First-principles data

When the ligand redistribution AlCl3(g) + Zn(C2H5)2(g) → Al(C2H5)Cl2(g) + Zn(C2H5)Cl(g) is calculated with ωB97X-D3(BJ), the Al-C distance (new bond in the first product) is 1.93 Å, the Al-C Mayer bond order (new bond in the first product) is 1.09, the Hirshfeld charge on the Al in the first product is 0.55 e, the Zn-Cl distance (new bond in the second product) is 2.11 Å, the Zn-Cl Mayer bond order (new bond in the second product) is 1.02 and the Hirshfeld charge on the Zn in the second product is 0.50 e.
We ran ωB97X-D3(BJ) on gaseous AlMe2(NMe3)⁺ (singlet, cation of: dimethyl(trimethylamine)aluminium) and found that its Al-C distance (center to ligand) is 1.922 Å, its Al-N distance is 1.971 Å, its C-Al-C angle is 137 degrees and its C-Al-N angle is 112 degrees.
When the gas-phase ligand-exchange reaction AlF$_3$ + Zn(C$_2$H$_5$)$_2$ → Al(C$_2$H$_5$)F$_2$ + Zn(C$_2$H$_5$)F is calculated with ωB97X-D3(BJ), the Al-C distance (new bond in the first product) is 1.93 Å, the Al-C Mayer bond order (new bond in the first product) is 1.09, the Hirshfeld charge on the Al in the first product is 0.72 e, the Zn-F distance (new bond in the second product) is 1.76 Å, the Zn-F Mayer bond order (new bond in the second product) is 0.79 and the Hirshfeld charge on the Zn in the second product is 0.56 e.
We ran ωB97X-D3(BJ) on gaseous Al(CF3)3 (name: tris(trifluoromethyl)aluminium) and found that its Al-C distance (center to ligand) is 2.009 Å, its smallest C-Al-C angle is 119 degrees and its largest C-Al-C angle is 121 degrees.
When the transition-state structure for vapor-phase formation of Al(OSiH$_2$OSiH$_2$OSiH$_2$OSiH$_2$CH$_3$)(CH$_3$)$_2$ from Al(CH$_3$)$_3$ and cyclo-(OSiH$_2$OSiH$_2$OSiH$_2$OSiH$_2$) (singlet path; second reactant: a molecular model of a siloxane ring of four Si; surface modeled: silica) is calculated with ωB97X-D3(BJ), the Al-C distance (breaking bond) is 2.20 Å, the Al-C Mayer bond order (breaking bond) is 0.45, the Si-O distance (breaking bond) is 1.86 Å, the Si-O Mayer bond order (breaking bond) is 0.62, the Al-O distance (forming bond) is 1.81 Å and the Al-O Mayer bond order (forming bond) is 0.67.
When the transition structure for gas-phase silyl-group transfer between AlH(CH$_3$)$_2$ and SiH$_4$ to form AlH(SiH$_3$)(CH$_3$) and CH$_4$ (singlet path) is calculated with ωB97X-D3(BJ), the Al-C distance (breaking bond) is 2.12 Å, the Al-C Mayer bond order (breaking bond) is 0.65, the H-Si distance (breaking bond) is 1.89 Å, the H-Si Mayer bond order (breaking bond) is 0.37, the Al-Si distance (forming bond) is 2.61 Å and the Al-Si Mayer bond order (forming bond) is 0.46.
When the TS of the protolysis Al(CH$_3$)$_2$Cl(g) + N$_2$H$_4$(g) → Al(NH$_2$NH)(CH$_3$)Cl(g) + CH$_4$(g) (singlet path) is calculated with ωB97X-D3(BJ), the Al-C distance (breaking bond) is 2.14 Å, the Al-C Mayer bond order (breaking bond) is 0.62, the H-N distance (breaking bond) is 1.35 Å, the H-N Mayer bond order (breaking bond) is 0.36, the Al-N distance (forming bond) is 1.91 Å and the Al-N Mayer bond order (forming bond) is 0.74.
When gaseous AlMe2Cl(NCMe) (NCMe: acetonitrile) is calculated with PBE0-D3(BJ), the Al-C distance (centre to ligand) is 1.958 Å, the Al-Cl distance (centre to ligand) is 2.159 Å, the Al-N distance (centre to ligand) is 2.034 Å, the intrinsic atomic orbital charge on the central Al is 1.05 e and the Bader charge on the central Al is 2.38 e.
We ran ωB97X-D3(BJ) on the pre-reactive complex for gas-phase ligand exchange between Al(CH$_3$)$_2$Cl and BH$_3$ to form AlH(CH$_3$)Cl and BH$_2$CH$_3$ (singlet) and found that its Al-C distance (bond that the reaction breaks) is 1.94 Å, its Al-C Mayer bond order (bond that the reaction breaks) is 1.13, its B-H distance (bond that the reaction breaks) is 1.27 Å, its B-H Mayer bond order (bond that the reaction breaks) is 0.60, its Al-H distance (bond that the reaction forms) is 1.78 Å and its Al-H Mayer bond order (bond that the reaction forms) is 0.35.
We ran PBE0-D3(BJ) on gaseous AlMe2(NHMe) and found that its Al-C distance (centre to ligand) is 1.955 Å, its Al-N distance (centre to ligand) is 1.776 Å, its intrinsic atomic orbital charge on the central Al is 1.16 e and its Bader charge on the central Al is 2.33 e.
When the product complex of the gas-phase ligand exchange Al(CH3)2Cl + BH3 → AlH(CH3)Cl + BH2CH3 (singlet) is calculated with ωB97X-D3(BJ), the Al-C distance (bond that the reaction breaks) is 3.37 Å, the Al-C Mayer bond order (bond that the reaction breaks) is 0.00, the B-H distance (bond that the reaction breaks) is 1.30 Å, the B-H Mayer bond order (bond that the reaction breaks) is 0.50, the Al-H distance (bond that the reaction forms) is 1.73 Å and the Al-H Mayer bond order (bond that the reaction forms) is 0.45.
When the homogeneous gas-phase silylation step Al(C$_2$H$_5$)$_3$ + SiH$_4$ → Al(C$_2$H$_5$)$_2$(SiH$_3$) + C$_2$H$_6$ is calculated with ωB97X-D3(BJ), the Al-C distance (reacting bond in the first reactant) is 1.96 Å, the Al-C Mayer bond order (reacting bond in the first reactant) is 1.03, the Hirshfeld charge on the Al in the first reactant is 0.57 e, the H-Si distance (reacting bond in the second reactant) is 1.48 Å and the H-Si Mayer bond order (reacting bond in the second reactant) is 0.96.